DFT results

At the PET-OMat-S (machine-learned potential) level, Ni3Ir3FeMn (P-4m2, #115) shows a Voigt–Reuss–Hill shear modulus of 110.5 GPa, a Hill-averaged Young's modulus of 270.5 GPa, an elastic constant C11 of 257.0 GPa, an elastic constant C12 of 125.6 GPa, an elastic constant C13 of 108.6 GPa and an elastic constant C33 of 272.8 GPa. According to DFT (LDA), ReSeTe (R3m) has a volume of 21.3 Å3/atom.